formula, case, theory, remark, result
interstitial H near the interface of amorphous SiO2 on amorphous InGaZnO4 (model 2), "3.5 Å into the amorphous InGaZnO4 from interface 2, bonded to 1 O at charge +1, bonded to 1 Ga + 1 In at charge -1", TASK, one site in one model; one charge is only metastable; a charge may be bound only by the small cell; its depth differs with its charge; the same calculation in HSE06 missed its lab check, transition level above valence band of amorphous InGaZnO4 (+1/0) 5.55 eV
N on O's site near the interface of amorphous Al2O3 on amorphous InGaZnO4, 6.5 Å into the amorphous InGaZnO4 from interface 1, HISS, one site in one model; the glass itself may hold the carrier; includes a wider rearrangement of the stack; the same calculation in HSE06 missed its lab check, transition level above valence band of amorphous InGaZnO4 (+2/-1) 2.94 eV